Calculated properties

At the DFT-HSE06 level, the vacancy–Ga complex (VIn–GaZn) in IGZO (InGaZnO4) [P2/m, no. 10] (cations ordered, In site, first shell of 6 O with mean distance 2.19 Å, m_tot = 2 μB at q = +2 and 1 μB at q = +1) (remark: the same atoms are lower as another defect) shows a double donor level (1+/2+) above E_v of 0.60 eV and a double donor level (1+/2+) below E_c of 2.42 eV.
At the rev-vdW-DF2//r2SCAN+rVV10 level, the reaction F* + H* → HF(g) (recombinative desorption) at an adatom and the nearest rest atom (Ge-F and Ge-H) on otherwise clean adatom-terminated Si(111)(2×2) (1.54 nm² surface cell) (remark: not checked against measurements) shows a ΔE to the non-interacting products (reaction energy) of 1.09 eV, a reaction energy, final state = products on the surface before desorption of 1.35 eV and a product desorption energy of -0.26 eV.
According to LAK on r2SCAN geometries, SiGe (F-43m) at a substitutional Be doping level of 7.3×10²⁰ cm⁻³ (Ge-site dopant fraction x = 3.12%) (ordered alloy phase, periodic dopants in the neutral charge state, undoped r2SCAN lattice vectors, spin-orbit effects omitted) (remark: not checked against measurements) has a ratio of doped to pristine band group velocity at the Fermi level, with supercell folding corrected for of 0.98, an unfolded-band spectral weight at k_F of 84 %, a projection of the band onto Be atoms at the Fermi surface of 5.3 % and a contribution of the replaced host atom to the band at the Fermi surface before doping of 1.8 %.
At the DD-PBE0 on r2SCAN geometries level, an excess Y atom in a SiC:H dielectric with 42% H (charge state +1, averaged over cells) (remark: not checked against measurements; the glass is a bond-switching model; a lower path may be missing) shows a ΔE‡ for 10 Å migration from the lowest-energy site of 3.12 eV.
According to RPBE//r2SCAN+rVV10, the reaction OH* + phenol → OPh* + H2O (surface group's replacement) on wurtzite-phase ZnO(0001) ALD starting surface with 5.6 bridging hydroxyls (OH) per nm² (1.08 nm² surface cell) (remark: not checked against measurements; the polar slab has an unscreened field; the product isn't quite the equation's) has a net reaction energy including product desorption, from separated reactants to separated products of 0.20 eV, a reaction energy excluding product desorption (separated reactants to adsorbed products) of -0.56 eV and a product desorption energy of 0.76 eV.
According to DFT-r2SCAN, Ir on Ga's site in β-Ga2O3 [C2/m] (on the Ga site with 6 O neighbours at a mean 2.00 Å, net spin 1 μB at charge +1 and 0 μB at charge 0) (remark: such energies were too low in their lab check) has a vertical emission energy for radiative electron capture at charge state +1 of 0.64 eV and an optical ionization energy (vertical) for electron detrapping from charge 0 of 2.09 eV.
At the rev-vdW-DF2 level, the elementary step CH3CH2I* → CH2CH2I* + H* on CH2CHCHCH2-covered Mo(110) with 1.8 preadsorbed CH2CHCHCH2 per nm² (surface cell area 1.12 nm²) (remark: this method missed its lab check on clean surfaces' barriers; the layer has a lower arrangement that the search missed; the saddle is mainly another motion than the bond's breaking; further bonds break past the saddle) shows a forward activation barrier from the adsorbed reactant of 0.12 eV.
According to DFT-HSE06, S on O's site next to Si on Hf's site in monoclinic HfO2 [P21/c] (charge +1, spin 1/2, on the O site with 4 Hf at a mean 2.20 Å, about C1 symmetry, nucleus: Hf with 6 O at 1.99 to 2.22 Å and 1 S at 2.57 Å, 2.57 Å from the atom with the most spin) (remark: this charge is never the stable one; the isotropic part lacks core polarization) has a smallest-magnitude principal value of the ¹⁷⁷Hf hyperfine tensor of -0.47 MHz, an intermediate-magnitude principal value of the ¹⁷⁷Hf hyperfine tensor of 0.54 MHz and a hafnium-177 hyperfine interaction tensor eigenvalue farthest from zero of 12.8 MHz.
At the r2SCAN+rVV10 level, a zero-bias MIM junction of FE Hf0.5Zr0.5O2(111) (Pca2_1) with Ru(0001) on both sides (6 cation planes thick, ordered alloy, hcp Ru strained to fit the film, single domain, polarization counted from cubic fluorite, with Ga in place of all the outermost cations and 1/2 O removed for each outermost cation at its top interface, polarized toward the top interface, planes counted from the interface that the polarization points away from) (remark: not checked against measurements; an interface reacted) shows a cation–anion polar displacement along the film normal in cation plane 1 of 0.18 Å, a cation–anion polar displacement along the film normal in cation plane 2 of 0.21 Å, a cation–anion polar displacement along the film normal in cation plane 3 of 0.20 Å, a cation–anion polar displacement along the film normal in cation plane 4 of 0.21 Å and a cation–anion polar displacement along the film normal in cation plane 5 of 0.19 Å.
According to HSE06 ΔSCF on r2SCAN+rVV10 geometries, a Ti atom (bonded to 4 Cl, and to 2 O of the surface) of intact adsorbed TiCl4 on hydroxylated monoclinic ZrO2(-111) surface (4.5 bridging OH/nm²) (areal coverage of 0.75 per square nanometer) (remark: its lab check passed, but had no case like this; its calibration, in a metal, may not carry over; a bond of the surface opens; less sure, as electrons probably drifted into a level that the hole pulls down; less sure for a transition metal in a compound) has a Ti 2p3/2 core-level binding energy (CLBE, from the surface's pre-adsorption vacuum level, aligned to one measured peak) of 462.96 eV.
According to DFT-PBEsol, the H–Nb complex (H(i)–Nb(W)) in 2H-tungsten disulfide [P63/mmc, no. 194] (2H polytype, at the measured lattice, charge 0, C2v symmetry, local vibrational mode: the highest of 5) has an ω_harm of 1611 cm⁻¹.
According to DFT-r2SCAN, Al in an interstitial position (Al(i)) in MgSe8Zn7 [F-43m, no. 216] (ordered alloy) (remark: the guest may have taken a host atom's site) has a Bader charge of the Al atom in charge state +3 of 2.26 e and a Bader charge of the Al atom in charge state +1 of 2.16 e.
According to RPBE, Mg at the (10-13)[1-210] symmetric tilt grain boundary in hcp Ru (one solute atom per 0.67 nm²) (remark: only its sign in r2SCAN was checked against measurements) has a Rice-Wang embrittlement energy per solute atom, signed negative for embrittlers and positive for cohesion enhancers, solute at its lowest-energy site on either fracture surface of -1.30 eV.
At the HSE06 ΔSCF on r2SCAN+rVV10 geometries level, an N atom (bonded to 2 C and Hf; one of 4 alike) of intact adsorbed Hf(NEtMe)4 on Si(100)-(2×1) with one OH and one H coadsorbed on each dimer in a non-alternating arrangement along the row (areal coverage of 0.42 per square nanometer) (remark: its lab check passed, but had no case like this; the surface is metastable, as it has a lower form; at best metastable, as a reacted form is lower) shows a N 1s core-level binding energy (CLBE, from the surface's pre-adsorption vacuum level, aligned to one measured peak) of 402.37 eV.
According to ωB97M-V/C-PCM//B3LYP-D4, the aqueous oxidation of the Si-C bond of SiF3-CH2SiH3 (a cluster model of SiC or SiCO) by H2SO5 (3 further explicit waters, etchant at 1 mol/L, its parts already together, multistep oxidation) (remark: this method missed its lab check; in ωB97M-V/SMD it lies below a neighboring minimum, so is no barrier from that side) has a Gibbs energy of activation for TS1 measured from the separated reactants (Si-O formation and H transfer, 25 °C) of 75.4 kJ/mol.
At the optB86b-vdW on r2SCAN geometries level, Cr in an interstitial position (Cr(i)) in molybdenum disilicide (MoSi2) [I4/mmm, no. 139] (remark: not checked against measurements; may not be converged with the cell's size) shows a heat of solution of Cr from bulk chromium of 5.46 eV.